Simulation summary

## Pb₃S₂Se (C2/c), (0 1 0) face, 6.3 Å thick film
LDA results
workfunction: 4.4 eV

## Y4Zn3Sn (R-3m), (10-10) surface, 4.4 Å film
HSEsol results
workfunction: 3.3 eV

## TiSe₂ (R3̄m), two-dimensional structure, 3 monolayers
HSE06+D3(BJ) results
workfunction: 5.3 eV

## ordered MoS₁.₅Te₀.₅ (Pmc2₁), two-dimensional structure, 3 monolayers
LDA results
remark: doubtful
workfunction: 5.9 eV

## MgTaPt₂ (P4/mmm), (1 1 0) face, 10.1 Å thick film
rev-vdW-DF2 results
workfunction: 4.7 eV

## RuPdGa₂ (Fm3̄m), (1 1 0) face, 6.4 Å thick film
LDA results
workfunction: 5.1 eV

## SrHfPd₂ (P4/mmm), (1 1 0) face, 9.6 Å thick film
optB88-vdW results
workfunction: 2.3 eV

## ScPtAgZn, (110)-oriented slab, ca. 9 Å thick
LDA results
workfunction: 4.2 eV

## V₂WSi₆ (C222), (0 0 1) face, 6.4 Å thick film
optB86b-vdW results
workfunction: 4.3 eV

## Sc6IrCo5 (Cmmm), (010) surface, 19.7 Å film
PBEsol results
workfunction: 3.9 eV

## Ca₄Se₃ (R3̄m), (101̄1) face, 10.6 Å thick film
PBEsol results
remark: doubtful: the cells may differ in a second way, such as a distortion that only some of them made, so their differences needn't come from the stated change
workfunction: 3.8 eV

## NiPS (P21/c), (010) surface, 10.9 Å film
r2SCAN results
workfunction: 5.4 eV

## SrAgAl₂Si (Imm2), (0 1 0) face, 10.9 Å thick film
v2-sregTM results
workfunction: 3.7 eV

## Y₆GaAs₂ (P6̄2m), (101̄0) face, 13.6 Å thick film
r2SCAN+SOC results
workfunction: 3.0 eV

## Ru₃PtAl₄ (R3̄m), (112̄0) face, 10.5 Å thick film
mBEEF results
workfunction: 4.9 eV

## Ga₂SbS₄ (I4/m), (1 0 0) face, 7.2 Å thick film
r2SCAN results
workfunction: 5.6 eV